[r2SCAN+rVV10] TlPbTe2F2 [P4mm]: density = 7.22 g cm⁻³, energy relative to competing phases = 85 meV atom⁻¹, cohesive energy = 3.34 eV/atom, DOS at the Fermi level = 0.15 per eV per atom
[r2SCAN+rVV10] SrCa2I6 [P-31m]: density = 4.05 g cm⁻³, energy relative to competing phases = 30 meV atom⁻¹, cohesive energy = 3.53 eV/atom
[r2SCAN+rVV10] Cs2PbI2F2 [I4/mmm]: density = 5.47 g cm⁻³, energy relative to competing phases = 65 meV atom⁻¹, cohesive energy = 3.41 eV/atom
[r²SCAN] Y2H2O [P-3m1]: density = 5.29 g cm⁻³, energy relative to competing phases = 45 meV atom⁻¹, cohesive energy = 4.88 eV/atom, DOS at the Fermi level = 0.15 per eV per atom
[r²SCAN] La2MnPtO6 [R-3]: density = 8.16 g cm⁻³, cohesive energy = 5.92 eV/atom
[r²SCAN] CaTaO2N [Pmc21]: density = 7.23 g cm⁻³, energy relative to competing phases = 1 meV atom⁻¹, cohesive energy = 6.77 eV/atom
[r²SCAN] Pb2WO4F2 [Aea2]: density = 8.73 g cm⁻³, energy relative to competing phases = 12 meV atom⁻¹, cohesive energy = 5.20 eV/atom
[r2SCAN+rVV10] Pb4SBr6 [Imm2]: density = 6.64 g cm⁻³, cohesive energy = 3.18 eV/atom